Calculated properties

SnHgK2Se4 (space group I-42m, no. 121) was studied in DFT-r2SCAN, where its total (electronic + ionic) dielectric constant equals 11.
GaBa3O4F (space group I4/mcm, no. 140) was studied in DFT-PBEsol, where its total (electronic + ionic) dielectric constant equals 26.
AuMgCsSe2 (space group Cmme, no. 67) was studied in DFT-PBEsol, where its total (electronic + ionic) dielectric constant equals 10.
HfCa6S8 (space group Fm-3m, no. 225) was studied in DFT-r2SCAN, where its total (electronic + ionic) dielectric constant equals 11.
LiHg2BSe4 (space group I-4) (-1.5% biaxial strain in the (001) plane) was studied in DFT-PBEsol (remark: doubtful), where its total (electronic + ionic) dielectric constant equals 16.
BiCu2KCl6 (space group R-3, no. 148) was studied in DFT-r2SCAN, where its total (electronic + ionic) dielectric constant equals 9.
Within DFT-PBEsol, GaIn3S2Se4 (space group Cm, no. 8) is found to have a total (electronic + ionic) dielectric constant of 9.
CaInO6I (space group P312) was studied in GAM, where its total (electronic + ionic) dielectric constant equals 10.
Within DFT-PBEsol, Rb2AgInCl6 (space group Fm-3m) (on the lattice of Rb2AgGaCl6) (remark: doubtful) is found to have a total (electronic + ionic) dielectric constant of 11.
Within DFT-PBEsol, Na2Rb2SeTe (space group P4mm, no. 99) (in the unit cell of K2Na2SeTe) is found to have a total (electronic + ionic) dielectric constant of 8.
LaSeO3Cl (space group P21/m) was studied in DFT-PBEsol, where its total (electronic + ionic) dielectric constant equals 9.
Within DFT-PBEsol, coesite (SiO2) (biaxial ε_∥ = +2.4%, (100) plane) is found to have a total (electronic + ionic) dielectric constant of 5. Experimentally, unstrained SiO2 (amorphous, fused silica) has a static permittivity of 3.75 (293 K).
Within DFT-PBEsol, Al3In2PAs4 (space group I-4m2, no. 119) (remark: doubtful) is found to have a total (electronic + ionic) dielectric constant of 13.
Within DFT-PBEsol, La2MgSiO6 (space group I4/m, no. 87) (biaxial ε_∥ = -2.4%, (001) plane) is found to have a total (electronic + ionic) dielectric constant of 22.
Within DFT-r2SCAN, GaRbBr2Cl (space group P-1, no. 2) is found to have a total (electronic + ionic) dielectric constant of 5.
Within DFT-PBEsol, ZnBa2Te2F2 (space group P-4m2, no. 115) is found to have a total (electronic + ionic) dielectric constant of 13.